First-principles data

- Ge2 Si2 Ta1 W1 in P4/mmm, neutral antisite silicon on the germanium sublattice, 24-atom cell: DFT-r2SCAN density of states N(E) averaged over approximately EF ± 0.4 eV 0.227 states/eV per atom
- Ag1 Bi1 Sn1 in I4mm: OFR2 density of states N(E) averaged over approximately EF ± 0.2 eV 0.476 states/eV per atom
- (010)-oriented Au1 Cs2 Cu1 Se2 surface in C2/m, 10.8 Å film: r2SCAN+SOC (remark: doubtful: it includes the strain energy of another functional's geometry) surface energy σ 0.25 J/m^2
- HgSnS in P21/m, (010) surface, 6.0 Å film: HSEsol (remark: doubtful) electron affinity (EA) 3.94 eV
- ZrAg4 in I4/m, (110) surface, 4.6 Å film: DFT (LDA) (remark: doubtful: it includes the strain energy of another functional's geometry) surface energy σ 1.74 J/m^2
- (10-10)-oriented Ca2 Ir1 Mg3 surface in P6_3/mmc, 5.1 Å film: r2SCAN+D3(BJ) (remark: doubtful) density of states N(E) averaged over approximately EF ± 0.2 eV 0.753 states/eV per atom
- Pd1 Sc1 Si1 in P-6m2: r2SCAN+SOC mean atomic volume 16.6 Å³ per atom
- Bi2Sb2STe5 in P2/m, sheet, 2 layers: rVV10 ionisation energy 5.19 eV